DFT results

r2SCAN meta-GGA predicts that NaCa3Gd4Ti3Ta4NbO28 in P2/m has a theoretical density of 6.58 g cm⁻³ and a cohesive energy (E$_{coh}$) of 6.92 eV atom⁻¹.

HSE06 hybrid DFT gives rutile-type IrO$_{2}$ a theoretical density of 11.76 g cm⁻³ and a signed distance to the hull of all other phases (positive above) of -333 meV atom⁻¹. Experiment gives IrO2 (P42/mnm) a density of 11.66 g/cm³ (tetragonal).